the gas-phase dissociation TaF5(NMe3)⁺ (in loosely held pieces) → TaF5 + NMe3⁺; ωB97M-V//ωB97X-D3(BJ) (remark: not checked against measurements); ΔE of dissociation at 0 K: 0.30 eV
gas-phase reaction Hf(NH2)(NMe2)3 → Hf(NH2)(NMe2)2 + NMe2; a collision-limit estimate on r2SCAN-D4//PBE0-D3(BJ) (remark: not checked against measurements); upper limit of log10 k∞ (k∞ in s⁻¹) at 200 °C: -20.3; upper limit of log10 k∞ (k∞ in s⁻¹) at 300 °C: -13.4; upper limit of log10 k∞ (k∞ in s⁻¹) at 400 °C: -8.5
the reaction CO2* → CO* + O* on N/Ti-terminated TiN(100); RPBE//rev-vdW-DF2; ETS − EIS, with the adsorbed reactant as initial state: 0.30 eV; TS energy vs. gas-phase reactant: 0.26 eV
SiO2 on Si(001) (model 2), Si atom (bonded to 1 O at 1.65 Å and 3 Si at 2.33 to 2.50 Å; 2.5 Å from the defect's centre; 2.4 Å into the Si from the interface) at interstitial H (charge -1; at the interface) in a stack; r2SCAN ΔSCF on HSE06 geometries (remark: atoms' shifts narrowly missed their lab check; one small model of the interface; the frozen core made Si's shifts 12% too large in test molecules); ΔBE (Si 2p, same atom, with defect minus without): -1.09 eV